According to r²SCAN, tetragonal Fe₃Co₄Al [P4/mmm] has a net moment of 1.9 μB per atom.

According to r²SCAN, tetragonal BaSr₂AlO₄F [I4/mcm] has a net moment of 0.0 μB per atom.

According to r2SCAN+rVV10, Fe3GaSi2 [P6/mmm] has a net moment of 0.0 μB per atom.

At the r2SCAN+rVV10 level, orthorhombic CsAuTe [Pmma] shows a net moment of 0.0 μB per atom.

At the r²SCAN level, tetragonal TiP [I4₁md] (remark: the magnetic order is undecided) shows a net moment of 0.4 μB per atom.

At the r2SCAN+U level, triclinic Ti₂V₄O₉ [P1̄] shows a net moment of 0.0 μB per atom.

According to r²SCAN, cubic VW [Pm3̄m] has a net moment of 0.0 μB per atom.

At the r²SCAN level, Ti4AlSi7 [I-4m2] shows a net moment of 0.0 μB per atom.

According to r²SCAN, orthorhombic ScAsTe [Pnma] has a net moment of 0.0 μB per atom.

According to r²SCAN, triclinic FeMoO₄ [P1̄] has a net moment of 0.7 μB per atom.

At the r²SCAN level, cubic CuMg₃O₄ [Pm3̄m] (remark: the magnetic order is undecided) shows a net moment of 0.0 μB per atom.

According to r²SCAN, tetragonal PrCoSi [P4/nmm] (remark: 4f moments left out) has a net moment of 0.0 μB per atom.

At the r²SCAN level, LuMn5Al7 [Imm2] shows a net moment of 0.0 μB per atom.

According to r²SCAN, tetragonal CuCrTeO₆ [P4₂nm] has a net moment of 0.1 μB per atom.

According to r²SCAN, rhombohedral Ni₃AlO₆ [R3] (remark: the magnetic order is undecided) has a net moment of 0.3 μB per atom.

According to r²SCAN, wurtzite-kesterite Ag₂ZnSiS₄ has a net moment of 0.0 μB per atom.

According to r²SCAN, SnB4O7 [Pmn21] has a net moment of 0.0 μB per atom.

At the r2SCAN+U level, rhombohedral PbNiF₆ [R3̄] shows a net moment of 0.0 μB per atom.

According to r²SCAN, CuIn3P2Te2 [P-4m2] has a net moment of 0.0 μB per atom.

According to r2SCAN+U+rVV10, triclinic Fe₇Sb₁₀O₁₈Br₈ [P1̄] (remark: the magnetic order is undecided) has a net moment of 0.3 μB per atom.

At the HSE06 level, trigonal Er₂O₂S [P3̄m1] (remark: 4f moments left out) shows a net moment of 0.0 μB per atom.

According to r²SCAN, ScZr2N3 [C2/m] has a net moment of 0.0 μB per atom.

At the HSE06 level, tetragonal Ba₃In₂O₆ [I4/mmm] shows a net moment of 0.0 μB per atom.

According to r²SCAN, SrWN3 [P21/c] has a net moment of 0.0 μB per atom.

At the r²SCAN level, monoclinic Ba₆N₃H₂Br [C2/m] shows a net moment of 0.0 μB per atom.

At the r²SCAN level, Sr2HgP2 [I4/mmm] shows a net moment of 0.0 μB per atom.

At the r2SCAN+rVV10 level, cubic ordered Sn₀.₂₅Ge₀.₇₅Te [Pm3̄m] shows a net moment of 0.0 μB per atom.

In experiments on FeH (ε' (double hcp), P63/mmc), the saturation moment per atom is 1.1 μB (0 K, approximate, x about 1). At the r²SCAN level, dhcp FeH [P63/mmc] shows a net moment of 1.3 μB per atom.

According to HSE06, monoclinic Ni₅O₆ [C2/m] has a net moment of 0.0 μB per atom.

According to r²SCAN, cubic Na₆(SO₄)₂ClF [Fm3̄m] has a net moment of 0.0 μB per atom.

According to r²SCAN, orthorhombic Rb₁₂Au₅Bi [Immm] (remark: the magnetic order is undecided) has a net moment of 0.1 μB per atom.

At the r²SCAN level, tetragonal Ni₄Ir₃ [I4/mmm] (remark: the magnetic order is undecided) shows a net moment of 0.0 μB per atom.